formula, case, theory, remark, result
gas-phase reaction B(CH3)3 + CH3SH → B(CH3)2(SCH3) + CH4, -, r2SCAN-D4//ωB97X-D3(BJ), the same calculation in ωB97M-V missed its lab check on activation energies, "Δ‡H at 298 K (singlet PES, referenced to separated reactants) 65.5 kJ/mol"
gas-phase protolysis Pt(CH3)3Cp + PH3 → Pt(CH3)2(PH2)Cp + CH4, -, PW6B95-D3(BJ)//ωB97X-D3(BJ), the same calculation in ωB97M-V missed its lab check on activation energies, "Δ‡H at 298 K (singlet PES, referenced to separated reactants) 168.5 kJ/mol"
homogeneous gas reaction Ti(CH3)Cl3 + SiH3 → Ti(CH3)Cl2 + SiH3Cl (abstraction route), -, r2SCAN-D4//ωB97X-D3(BJ), the same calculation in ωB97M-V missed its lab check on activation energies, activation enthalpy at 298 K relative to the separated reactants on the doublet surface -8.7 kJ/mol
formation of SiH2ClSiCl3 from SiHCl3 and SiHCl via gas-phase insertion, -, CCSD(T)//ωB97X-D3(BJ), the same calculation in ωB97M-V missed its lab check on activation energies, "Δ‡H at 298 K (singlet PES, referenced to separated reactants) 15.4 kJ/mol"
the gas-phase silylation Ti(CH3)Cl3 + SiH2Cl2 → Ti(SiHCl2)Cl3 + CH4, -, PBE0-D3(BJ)//ωB97X-D3(BJ), not checked against measurements, "Δ‡H at 298 K (singlet PES, referenced to separated reactants) 89.9 kJ/mol"
the gas-phase protolysis RuO(NH2)2F2 + NH3 → RuO(NH2)3F + HF, -, r2SCAN-D4//ωB97X-D3(BJ) (ωB97X-V for some structures), the same calculation in ωB97M-V missed its lab check on activation energies, "Δ‡H at 298 K (singlet PES, referenced to separated reactants) 14.5 kJ/mol"
gas-phase oxidative-addition pathway from RhCl(CO)2 + PH3 to RhH(PH2)Cl(CO)2, -, PW6B95-D3(BJ)//ωB97X-D3(BJ), the same calculation in ωB97M-V missed its lab check on activation energies, "Δ‡H at 298 K (singlet PES, referenced to separated reactants) -35.4 kJ/mol"
the gas-phase ligand exchange Pt(CH3)2(cod) + SiH3N(CH3)2 → Pt(N(CH3)2)(CH3)(cod) + SiH3CH3, "cod: 1,5-cyclooctadiene", ωB97M-V//ωB97X-D3(BJ), not checked against measurements, "Δ‡H at 298 K (singlet PES, referenced to separated reactants) 146.4 kJ/mol"